Computed values

1. CH₂F₂ adsorption complex on OH-covered amorphous Al₂O₃, with 7.2 OH groups/nm², undissociated, 0.90 molecules/nm²: r2SCAN+rVV10 (remark: one small patch, and a learned potential made the glass; the surface is metastable, as it has a lower form) shortest F_ads–Al_surf bond distance 2.16 Å, largest change in carbon-fluorine bond length on adsorption 0.045 Å, largest change in carbon-hydrogen bond length on adsorption -0.004 Å
2. gaseous CoF3, name: cobalt trifluoride: ωB97M-V//ωB97X-D3(BJ) Co 3d character of the added electron's orbital in the geometry-optimised anion 89 %, F 2p character of the added electron's orbital in the geometry-optimised anion 11 %, RMS radius of the excess-electron orbital in the relaxed anion 0.9 Å